Crystal & Space group & Case & Functional & Remark & Result \\
\hline
Tb2Ni2Al & Immm & - & DFT-r2SCAN & - & phonon-limited resistivity at 300 K 30 μΩ cm \\
Pd3P2S8 (palladium thiophosphate) & P-3m1 & - & DFT-r2SCAN & - & band gap's slope at 300 K (by vibrations at a fixed lattice) -0.38 meV/K; band gap's zero point shift (by vibrations at a fixed lattice) -80 meV; band gap's shift at 300 K (by vibrations at a fixed lattice) -157 meV \\
calciotantite (Ta4CaO11) & - & - & DFT-HSE06 & - & electronic permittivity 4.37; refractive index 2.09; birefringence 0.054; reflectance below the gap 0.125; electronic polarisability 26.0 Å³ per formula unit \\
CrSbO5 & C2/c & at 600 K & r²SCAN+U & - & lattice thermal conductivity (a) 4.1 W/(m K); lattice thermal conductivity (b) 3.3 W/(m K); lattice thermal conductivity (c) 5.3 W/(m K) \\
Ni2Rb2TeO6 & C2/m & - & r²SCAN+U & - & rms displacement at 298 K (Rb, a) 0.156 Å; rms displacement at 298 K (Rb, b) 0.130 Å; rms displacement at 298 K (Rb, c) 0.105 Å; rms displacement at 298 K (Ni, a) 0.070 Å; rms displacement at 298 K (Ni, b) 0.066 Å; rms displacement at 298 K (Ni, c) 0.084 Å \\
Nb2Ba2O7 & Cmc21 & at 600 K & DFT-r2SCAN & - & median speed (heat carriers along the worst direction) 2.9 km/s; median lifetime (heat carriers along the worst direction) 21 ps \\
TeSe2O6 & R3 & - & DFT-r2SCAN & signs depend on the cell's orientation & second-harmonic coefficient (d22) -3.80 pm/V; second-harmonic coefficient (d11) 3.42 pm/V; second-harmonic coefficient (d33) -2.02 pm/V; second-harmonic coefficient (d31) -0.36 pm/V \\
double perovskite YBa2SbO6 & Fm-3m & - & DFT-r2SCAN & - & Frohlich coupling (hole) 4.6; Frohlich coupling (electron) 2.2 \\
PrBO3 (praseodymium borate) & Pnma & conduction electrons & r²SCAN + spin-orbit coupling & - & highest power factor over relaxation time (300 K) 14 ×10¹⁰ W/(m K² s); highest power factor over relaxation time (600 K) 26 ×10¹⁰ W/(m K² s); highest power factor over relaxation time (900 K) 31 ×10¹⁰ W/(m K² s) \\
ZrOSe & P213 & - & DFT-r2SCAN & - & rms displacement along one axis at 0 K (Zr) 0.034 Å; rms displacement along one axis at 0 K (O) 0.055 Å; rms displacement along one axis at 0 K (Se) 0.038 Å \\
ZnCrP2O7 & P-1 & - & r²SCAN+U & without LO-TO splitting & highest zone-center phonon 1178 cm⁻¹ \\
CsNaSe & P4/nmm & - & r²SCAN+rVV10 & without LO-TO splitting & highest zone-center phonon 195 cm⁻¹ \\